{"compound": "Mg3Ca", "space_group": "P6_3/mmc, hexagonal", "system": "(10-11) surface, 15.7 Å thick film", "method": "DFT-r2SCAN", "calculated band gap [eV]": 0.0}
{"compound": "Pt3SrSi2", "space_group": "P6_3/mmc, hexagonal", "method": "OFR2", "calculated band gap [eV]": 0.0}
{"compound": "Nb2MnPd", "space_group": "P4/mmm", "system": "(110) surface, 4.1 Å film", "method": "HSE03", "calculated band gap [eV]": 0.0}
{"compound": "PtV11", "space_group": "Immm, orthorhombic", "system": "(001) surface, 18.7 Å thick film", "method": "DFT-PBEsol", "calculated band gap [eV]": 0.0}
{"compound": "GaZnIr", "space_group": "P-62m, hexagonal", "system": "(10-10) surface, 20.5 Å thick film", "method": "r2SCAN+SOC", "calculated band gap [eV]": 0.0}
{"compound": "Al3TiZr2", "space_group": "P6_3/mmc, hexagonal", "system": "(10-10) surface, 14.0 Å thick film", "method": "DFT-r2SCAN", "calculated band gap [eV]": 0.0}
{"compound": "IrSr2", "system": "(110)-oriented film, with a thickness of about 8 Å", "method": "DFT-PBEsol", "calculated band gap [eV]": 0.0}
{"compound": "SnZr2Hf2S10", "space_group": "C2/m, monoclinic", "system": "two-dimensional crystal, 2 ML", "method": "HSE06+D3(BJ)", "calculated band gap [eV]": 1.8}
{"compound": "cubic perovskite SnBaO3", "observed": "band gap = 3.1 eV (perovskite)", "method": "DD-RSH-CAM", "calculated band gap [eV]": 3.9}
{"compound": "NiYb", "space_group": "Pnma", "method": "DFT-PBEsol", "calculated band gap [eV]": 0.0}
{"compound": "Nb5S4", "space_group": "I4/m, tetragonal", "system": "(101) surface, 12.5 Å thick film", "method": "DFT-HSE06", "calculated band gap [eV]": 0.0}
{"compound": "ScZr2In3", "space_group": "Cmmm", "system": "(010) surface, 13.3 Å film", "method": "DFT-r2SCAN", "calculated band gap [eV]": 0.0}